## (10-14)-oriented La2NiP2 surface [P63/mmc], spin polarisation off
DFT (PBEsol) results
surface energy: 1.10 J/m²